r2SCAN+SOC gives neutral interstitial As (Asᵢ) in SrCu₄As₂ [P4₂/mnm, No. 136] (vs. pure elements, 28 atoms/cell) (remark: doubtful: it includes the strain energy of another functional's geometry) a formation energy E_f of 2.15 eV.

PBEsol gives a neutral Ag monovacancy (V_Ag) (13-fold site) in Ag₂Sn [P6̄2m, No. 189] (27-atom cell, Sn-rich growth conditions) a formation energy E_f of 0.08 eV.

r²SCAN predicts that a neutral Au vacancy (14-fold site) in Sc4Au3In [R-3m] (32-atom cell, from the pure elements) has a formation energy E_f of 2.28 eV.

r²SCAN predicts that a neutral Fr monovacancy (V_Fr) in FrRb₂Br₃ [P3̄m1, No. 164] (vs. pure elements, 24 atoms/cell) has a formation energy E_f of 5.16 eV.